Tl2PbZnBr6 (space group P1, triclinic) by r2SCAN+rVV10 => average volume per atom 34.3 A^3/atom
Y2Fe6Co6P7 (space group P-6, hexagonal) by r2SCAN => bulk modulus B0 167 GPa
CsBaCo2Br8 (space group P-1, triclinic) by r2SCAN+U+rVV10 => occupation n_5p per Cs atom 6.0, centre of gravity of the occupied Cs 5p states with respect to the top of the valence band -6.75 eV, occupation n_5p per Ba atom 6.0, centre of gravity of the occupied Ba 5p states with respect to the top of the valence band -11.44 eV, occupation n_3d per Co atom 7.3, centre of gravity of the occupied Co 3d states with respect to the top of the valence band -3.21 eV
C18H17NO3S (space group P-1, triclinic) by r2SCAN+rVV10 => me* 3.70 m_e
TlTaPS5 (space group C2/m, monoclinic) by r2SCAN+rVV10 => calculated band gap 0.52 eV
Ge3Se2I2 (space group C2/m) by r2SCAN+rVV10 shifted to the HSE06 gap => refractive index n (λ → ∞) 3.87, electronic contribution to the dielectric constant 14.9, refractive index n (λ = 589 nm) 5.30, Δn(λ → ∞) 0.938, Δn(589 nm) 1.804, photon energy hν at the 1 per micron onset of direct absorption 1.24 eV
Y2Au6Si3 (space group P-62m, hexagonal) by r2SCAN => N(EF) 0.35 per eV per atom
SrCu4P2 (space group R-3m, rhombohedral) by r2SCAN => average volume per atom 15.6 A^3/atom
SrV2SbO8 (space group C2/m, monoclinic) by r2SCAN+U => second-order elastic constant C11 68.1 GPa, second-order elastic constant C12 40.0 GPa, second-order elastic constant C13 21.8 GPa, second-order elastic constant C22 167 GPa, second-order elastic constant C23 56.2 GPa, second-order elastic constant C33 109 GPa
Pb2OsO5(OH) (space group Cm, monoclinic) by r2SCAN => me* 2.30 m_e
cadmium hydroxide bromide (Cd(OH)Br) (space group P6_3mc, hexagonal) by r2SCAN+rVV10 shifted to the HSE06 gap => ordinary refractive index at 589 nm 2.00, c-axis refractive index at 589 nm 1.99
K2UTcO6 (space group Fm-3m, cubic) by HSE06 => calculated smallest valence-to-conduction band separation at the same k-point 2.14 eV